Computed values

The ligand transfer F* + SOCl2 → Cl* + SOFCl, which hands Cl to a top Al atom (originally bonded to 5 F) on (01$\bar{1}$2) surface of α-AlF$_{3}$ at its pentacoordinate site (surface unit cell of 1.92 nm²) was studied in r2SCAN+rVV10, where its q$_{TS}$(F) of the reacting atom (Bader) equals -0.77 e, its q$_{TS}$(S) of the reacting atom (Bader) equals 1.95 e and its q$_{TS}$(Cl) of the reacting atom (Bader) equals -0.75 e.

Within r2SCAN+rVV10, the etch step CHF3(g) → CF2 (near the surface, with no covalent bond to it) + F (on 1 C) + H (on 1 C) (CHF3 breaking its C-F bond) on clean C(100)-(2×1) diamond with symmetric dimers (1.01 nm² supercell) (remark: other bonds change too; r2SCAN+rVV10's magnetism here may be an artefact; charges from the smooth valence density) is found to have an atoms-in-molecules charge on the reacting fluorine atom in the transition structure of -0.53 e.